Simulation summary

Within HISS, TaMoRuCo₄Rh (Amm2, orthorhombic) is found to have a theoretical band gap of 0.00 eV.